| Crystal | Symmetry | System | Functional | Remark | Result |
|---|---|---|---|---|---|
| the reaction CH3NCH* → CH3N* + CH* on tetragonal MoSi2(110) | - | - | non-spin-polarized r2SCAN+rVV10//rev-vdW-DF2 | the same calculation in rev-vdW-DF2 missed its lab check; these minima needn't be the lowest | forward activation energy from the local minimum immediately preceding the transition state 1.291 eV; reverse E$_{a}$ from the product-side minimum next to the TS 2.120 eV |
| slab model of the monoclinic HfO$_{2}$ (011) surface (P21/c, free-standing, 5 cation layers) | - | bare | one-shot HSE06 on r2SCAN+rVV10 orbitals and geometries | this method missed its lab check; the k-mesh can miss a band edge | bulk-referenced IP of the surface with the higher vacuum energy 7.75 eV; bulk-based ionization potential (IP) of the surface with lower E$_{vac}$ 7.16 eV |
| 4H-carborundum | - | gadolinium substituting for carbon, on the 2a site with 4 Si neighbours at a mean 1.89 Å, with the pure elements as reservoirs | r2SCAN with HSE06 band edges | not converged with the cell's size; the guest's 4f shell is frozen; not checked against measurements | formation energy ΔE$_{f}$ with the Fermi level at the center of the bandgap 9.55 eV; preferred defect charge q with the electron chemical potential at mid-gap 2 e |
| methylated a-SiO$_{2}$ slab modeling SiOCH, bearing 2.8 Si-CH$_{3}$ groups and 1.4 OH groups per nm² | - | reaction Ru(acac)2(CO)2 → Ru(acac)2(CO)* + CO (Ru(acac)2(CO)2 = bis(acetylacetonato)dicarbonylruthenium), 1.45 nm² cell | r2SCAN+rVV10 | one patch of a glass that a learned potential made; the slab may have a lower form | Bader charge on the reacting O atom in the transition state -1.67 e; Bader charge on the reacting Ru atom in the transition state 1.39 e; Bader charge on the reacting C atom in the transition state 1.18 e |
| gaseous Ni(O2CH) | - | name: (formato)nickel | B2GP-PLYP-D3(BJ)//ωB97X-D3(BJ) | not checked against measurements; a ground state's spin is unsure | AEA 0.89 eV; E(neutral) − E(anion) at the anion's equilibrium geometry 1.34 eV |
| tetragonal barium titanium oxide | P4mm | ruthenium substituting for titanium | r2SCAN | the perfect host is probably unstable at 0 K | minimum Ru–O interatomic distance in charge state -2 2.08 Å; distance of the Ru atom from the lattice site, charge -2 0.13 Å |
| dimer-reconstructed Si(100)-(2×1) surface with each dimer atom capped by one H | - | etch step (*Si)2(*SiH)SiF + HF(g) → (*Si)2SiF2 + *SiH2 (HF breaking the Si-Si dimer bond; biaxially strained by -2%), 1.14 nm² cell | HSE06-D3(BJ)//r2SCAN+rVV10 | not checked against measurements | adsorption energy of the unreacted molecule (negative = exothermic) -0.32 eV; energy of reaction, separated reactants to product -1.31 eV |
| CCC* dissociation into C2* and C* on the Si-terminated NiSi$_{2}$(111) surface | - | - | harmonic transition-state theory on r2SCAN+rVV10//rev-vdW-DF2 | the same calculation in rev-vdW-DF2 missed its lab check on barriers; the surface itself rearranges | base-10 logarithm of the forward reaction rate constant in s⁻¹ at 200 °C -5.8; base-10 logarithm of the forward reaction rate constant in s⁻¹ at 300 °C -2.5; base-10 logarithm of the forward reaction rate constant in s⁻¹ at 400 °C -0.2; log10(k$_{rev}$/s⁻¹) at 300 °C, per site at unit coverages 7.5 |
| amorphous silicon oxycarbide with 9% C and no H (modelled as Si42C10O64) | - | reaction Si-O + H2 → Si-H + H-O of one molecule with one Si-O bond, at one 1.7 Å bond picked for a low transition state, with the attacked Si bonded to 3 O and 1 C, and the leaving O to 2 Si at an angle of 125° to the bond, in the product | r2SCAN+rVV10 | the glass is a bond-switching model | Bader atomic charge Q of the attacked silicon centre 3.00 e; net atomic charge of the leaving O from Bader analysis -1.47 e; net atomic charge of the molecule's attacking H from Bader analysis -0.66 e; QTAIM charge of the transferred H atom 0.67 e |
| LiRuIn$_{2}$ | Fm$\bar{3}$m | r2SCAN structure | LAK | - | product of bulk resistivity and electron mean free path, ρ₀λ, for constant mean free path 9.89 ×10⁻¹⁶ Ω m² |
| zinc-blende indium monophosphide | F$\bar{4}$3m | interstitial magnesium atom, charge +2, no free-carrier scattering, 1e20 defects/cm³ | HSE06 (partly with r2SCAN force constants) + T-matrix and Boltzmann transport | the same calculation in r2SCAN missed its lab check on dopants that give free carriers; the defect's scattering is probably a little low | lattice thermal conductivity at 300 K with defect scattering from force-constant changes only (defect mass neglected) 35.2 W/(m K) |
| R3m InGaZnO$_{4}$ with Hf substituted for 6.25% of the Ga atoms (7.7×10²⁰ cm⁻³) | - | crystal with Ga and Zn in separate layers, periodic array of neutral dopants, at the undoped r2SCAN lattice, no spin-orbit coupling | TASK on r2SCAN geometries | not checked against measurements | v$_{doped}$/v$_{undoped}$ (band velocity at the Fermi surface, supercell folding corrected) 0.99; unfolded spectral weight at the Fermi wave vector k$_{F}$ 99 %; Hf band character at E$_{F}$ 0.6 %; projected weight of the undoped band on the atom to be replaced, at the Fermi surface 1.1 % |